DFT results

ordered Hf0.25Zr0.75Bi (Pmmn), point defect Ta_Hf, substituted fraction x = 1/4 by HSE06 hybrid DFT -> substitution energy E_sub 1.16 eV
RhSn2 (I4/mcm, #140), substitutional rhenium on the tin site, substitution level 1/16 by HSE06 hybrid DFT -> substitution energy E_sub 3.41 eV
ScFe4Ga (F-43m), point defect Cu_Fe, substituted fraction x = 1/16 by DFT (PBEsol) -> substitution energy E_sub 0.43 eV
BaCu2Sb2Se6 (P-1), Br substituting for Se (next to 1 Cu and 2 Sb), 1 in 18 by DFT (PBEsol) (remark: doubtful) -> substitution energy E_sub -0.38 eV
ZrFe3B2 (P6/mmm), point defect Cr_Fe, substituted fraction x = 1/18 by r2SCAN+rVV10 (remark: doubtful: it includes the strain energy of another functional's geometry) -> substitution energy E_sub 0.14 eV
Al2Te2BrI (Cm), As substituting for Te (site 1 of 2), 1 in 12 by DFT-LDA -> substitution energy E_sub 1.51 eV
ordered In0.25Ga0.75P0.875As0.125 (R3m), point defect Hg_Ga (site 6 of 6), substituted fraction x = 1/18 by DFT-LDA (remark: doubtful: it includes the strain energy of another functional's geometry) -> substitution energy E_sub 1.65 eV
ScCoAl5 (P4/mmm), point defect Fe_Co, substituted fraction x = 1/4 by HSE06 hybrid DFT -> substitution energy E_sub 1.37 eV
ordered In0.4Ga0.6Sb (F222), point defect Sn_Sb (next to 4 Ga and 2 Sb), substituted fraction x = 1/15 by PET-OMat-S (machine-learned potential) -> substitution energy E_sub 0.01 eV
Cr4BiSe8 (R-3m), Al substituting for Cr (site 1 of 2), 1 in 8 by DFT (PBEsol) -> substitution energy E_sub -0.82 eV
ordered BiSbSe0.5Te2.5 (C2/m), point defect Mn_Bi, substituted fraction x = 1/6 by N12 (remark: doubtful: it includes the strain energy of another functional's geometry) -> substitution energy E_sub 1.19 eV
CrSeBr, Sb substituting for Se in a sheet, 1 in 12 by DFT (PBEsol) -> substitution energy E_sub 2.11 eV
stannite Cu2CdGeTe4, point defect Zn_Cu, substituted fraction x = 1/8 by HSE06 hybrid DFT (remark: doubtful: it includes the strain energy of another functional's geometry) -> substitution energy E_sub 0.20 eV
CdSnZnO3 (P21/m), point defect Ga_Zn, substituted fraction x = 1/4 by OFR2 (remark: doubtful: it includes the strain energy of another functional's geometry) -> substitution energy E_sub -0.45 eV
pseudobrookite-type aluminum titanate, point defect Ni_Al, substituted fraction x = 1/12 by HSE06 hybrid DFT -> substitution energy E_sub 5.82 eV
MgAg2In (Fm-3m), point defect Cd_Ag, substituted fraction x = 1/16 by r2SCAN meta-GGA -> substitution energy E_sub 0.55 eV
Ge5Si9C2 (Pm), Sn substituting for Si (site 4 of 9), 1 in 18 by PET-OMAD-S (machine-learned potential) -> substitution energy E_sub 0.83 eV
Cu3Au-type Ni3In, point defect Pd_Ni, substituted fraction x = 1/24 by optPBE-vdW (remark: doubtful: it includes the strain energy of another functional's geometry) -> substitution energy E_sub -0.35 eV
Zr5SnSb2 (C2/c), In substituting for Sn, 1 in 4 by DFT (PBEsol) -> substitution energy E_sub 0.47 eV
La2Ti2SiO9 (C2/m), point defect Ca_La (19-fold site), substituted fraction x = 1/4 by r2SCAN meta-GGA (remark: doubtful: it includes the strain energy of another functional's geometry) -> substitution energy E_sub 4.17 eV
Ti10Ge3Si3 (P-62m), Ga substituting for Si, 1 in 6 by DFT (PBEsol) -> substitution energy E_sub 0.90 eV
Ba3AlO5 (I4/mcm), point defect Cd_Al, substituted fraction x = 1/8 by vdW-DF-cx (remark: doubtful: it includes the strain energy of another functional's geometry) -> substitution energy E_sub 7.43 eV
ordered Zr0.5Ti0.5Te2 (P2/m), point defect Bi_Zr, substituted fraction x = 1/4 by r2SCAN+rVV10 -> substitution energy E_sub 3.08 eV
low quartz (silica), point defect Bi_Si, substituted fraction x = 1/9 by revTPSS (remark: doubtful: it includes the strain energy of another functional's geometry) -> substitution energy E_sub 7.25 eV